Calculated properties

r²SCAN predicts that an In atom (bonded to 5 O; 2.75 Å from the defect) at an O vacancy holding two H (charge 0; as two H on metals; the missing O was bonded to 2 In and 2 Zn; nearest metals In at 1.9 Å, In at 2.2 Å, Zn at 2.3 Å, Zn at 2.3 Å and Ga at 3.4 Å) in amorphous InGaZnO4 of low density (5.24 g/cm³) (remark: not checked against measurements; a learned potential made the glass; with the core hole its sign may differ) has an initial-state In 1s binding-energy shift (relative to its element's mean in the defect-free film) of -0.03 eV and an initial-state In 1s binding-energy shift (relative to the same atom without the defect) of 0.04 eV.